DFT results

With LDA (VWN), we obtain for NbSSe [No. 160] a density of states N(E) averaged over approximately E_F ± 0.2 eV of 0.889 states/eV per atom and a Fermi velocity averaged over the Fermi surface of 2.325 10⁵ m/s.
Calculations on Zn-site Cu (site 2 of 5) in MgZn5S3Te3 [No. 6] (1/10 substitution) with PBEsol yield a substitution energy of 0.9 eV.
Calculations on a (100)-oriented laurionite-type HPbOBr surface (slab thickness = 7.3 Å) with r2SCAN yield an extent of the slab's atomic coordinates along the surface normal of 6.204 angstrom and a minimum interatomic distance of 0.968 angstrom.
Calculations on TaMoCN [No. 156] with PET-OMat-S (machine-learned potential) yield a ΔE_f of -0.4 eV per atom.